{"formula": "Cs3Ag3Bi2", "sg": "P-6m2", "xc": "PBE", "formation enthalpy [eV per atom]": 0.15}
{"formula": "ZrSiC2", "sg": "P3m1", "xc": "PBEsol", "formation enthalpy [eV per atom]": 0.00}
{"formula": "W3Al", "sg": "Pm-3n", "xc": "PBE", "formation enthalpy [eV per atom]": -0.06}
{"formula": "Zn8Se7Te", "sg": "R3m", "xc": "PBEsol", "formation enthalpy [eV per atom]": -0.62}
{"formula": "Ti2VC2Si", "sg": "P63mc", "xc": "PET-MAD-S 1.6 (machine-learned potential)", "formation enthalpy [eV per atom]": -0.86}
{"formula": "K4SbNbO6", "sg": "P3", "xc": "LDA", "remark": "doubtful: it includes the strain energy of another functional's geometry", "formation enthalpy [eV per atom]": -2.07}
{"formula": "Zn4S2SeTe", "sg": "P3m1", "xc": "PBE+D3(BJ)", "remark": "doubtful: it includes the strain energy of another functional's geometry", "formation enthalpy [eV per atom]": -0.64}
{"formula": "Ti3P2Se3", "sg": "P-62m", "xc": "PBE", "formation enthalpy [eV per atom]": -0.70}
{"formula": "Ga2AlP2Sb", "sg": "P3m1", "xc": "BLYP", "remark": "doubtful: it includes the strain energy of another functional's geometry", "formation enthalpy [eV per atom]": -0.38}
{"formula": "Re2S3Se", "sg": "P-6m2", "xc": "PBE+D3(BJ)", "formation enthalpy [eV per atom]": -0.31}
{"formula": "Hf2CoNiSi2", "sg": "R3m", "xc": "PBEsol", "formation enthalpy [eV per atom]": -0.71}
{"formula": "NaBa2Ta3O10", "sg": "P4/mmm", "xc": "PBE", "formation enthalpy [eV per atom]": -2.83}
{"formula": "VZr2N3", "sg": "P-3m1", "xc": "PBEsol", "remark": "doubtful", "formation enthalpy [eV per atom]": -1.65}
{"formula": "Ru2NiGe2Si", "sg": "P3m1", "xc": "MACE-MPA-0 (machine-learned potential)", "formation enthalpy [eV per atom]": -0.20}
{"formula": "V3Cr3Ga2", "sg": "Pmm2", "xc": "r2SCAN", "remark": "doubtful: it includes the strain energy of another functional's geometry", "formation enthalpy [eV per atom]": -0.05}
{"formula": "CuScO2", "sg": "R3m", "xc": "PBE", "remark": "doubtful: it includes the strain energy of another functional's geometry", "formation enthalpy [eV per atom]": -2.05}